Computed values

With LDA (SIESTA, on a learned potential's structure, single-ζ), we obtain for a Σ11(113) grain boundary in Ir with P for its roomy atom a specific resistance of 1.166 fΩ m².

With LDA (CP2K, unrelaxed, minimal basis), we obtain for a Σ7(111) twist grain boundary in copper a specific resistance of 0.1021 fΩ m².

With LDA (CP2K, on a learned potential's structure), we obtain for the C-doped Cu Σ19(116) grain boundary (2-fold cell, dopants in interstitial positions 1 and 3 plus the roomy substitutional position) a specific resistance of 0.4596 fΩ m².

Calculations on the Co Σ3(111) GB with N substituting for Co at the tight site in a 4× supercell with LDA (SIESTA, relaxed, single-ζ) yield a specific resistance of 0.6408 fΩ m².

Calculations on a (21-30) grain boundary in Ru with its tight atom taken out with LDA (SIESTA, on a learned potential's structure, single-ζ) yield a specific resistance of 0.5774 fΩ m².

Calculations on a Σ19(331) grain boundary in Cu with substitutional Si at the loose site (2-fold supercell) with LDA (SIESTA, unrelaxed, basis: double-ζ polarised) yield a specific resistance of 0.2698 fΩ m².

With LDA (CP2K, unrelaxed, minimal basis), we obtain for a Σ17(530) grain boundary in Mo with O at interstitial site 2 a specific resistance of 0.5589 fΩ m².

With LDA (SIESTA, unrelaxed, minimal basis), we obtain for a Σ5(310) molybdenum grain boundary with oxygen segregated to interstitial site 1 and carbon to both interstitial site 3 and the tight substitutional site a specific resistance of 0.9091 fΩ m².